Calculated properties

* cubic pyrochlore Ca2Ta2O7, Na_Ca center, substitution level 1/8: GGA-PBEsol energy of substitution 4.6 eV